## Re3B (space group Cmcm)
r2SCAN meta-GGA results
longest distance from Re to its first shell of neighbours: 2.243 Å